Crystal & Space group & System & Theory & Remark & Result & observed \\
\hline
WSSe & - & sheet, -2% biaxial strain in its plane & Stillinger-Weber (force field) & - & strain energy E$_s$ 11.79 meV/atom; mean in-plane 2D stress (positive = tensile) -3.304 N/m & - \\
HfNbO4 & R-3m & - & SevenNet-l3i5 (machine-learned potential) & without LO-TO splitting & ω$_{max}$(Γ) 549 cm^-1 & - \\
vanadium ditelluride (VTe$_2$) & - & 2D sheet, same cell size and shape as CrTe$_2$ & GGA-PBE & doubtful & electronic DOS in a window of about ±0.2 eV centered on the Fermi energy 0.647 states/eV per atom; near-E$_F$ spin polarization 60.68 % & - \\
HfNb5N6 & C2/m & -1.2% uniaxial strain along [100] & r²SCAN & - & maximum distance from N to its first-shell neighbors 2.353 Å & - \\
intermetallic PtNi$_4$ & #166 & +2% equibiaxial strain in (0001), other strain components zero & GGA-PBE & - & electronic DOS in a window of about ±0.2 eV centered on the Fermi energy 1.720 states/eV per atom; near-E$_F$ spin polarization -78.44 %; largest local magnetic moment (spin contribution) 0.746 μ_B; mean in-plane stress (negative in compression) 8.767 GPa & - \\
tetragonal bismuth ferrite & - & - & r2SCAN+rVV10 & - & magnetization M 0.00 μB/atom & BiFeO3 (perovskite): saturation moment per atom 0.01 μB (in a saturating field, 5 K, weak ferromagnetism of canted antiferromagnet, epitaxial film, SQUID magnetometry) \\
MnP-type FeAs & Pnma & +1.2% biaxial strain in the (010) plane & r²SCAN & - & magnetization M 0.00 μB/atom & - \\
CaCu5-type lanthanum pentanickel & - & under 8 GPa pressure & r²SCAN & - & electronic DOS in a window of about ±0.2 eV centered on the Fermi energy 0.655 states/eV per atom; near-E$_F$ spin polarization -53.73 %; largest local magnetic moment (spin contribution) 0.404 μ_B & - \\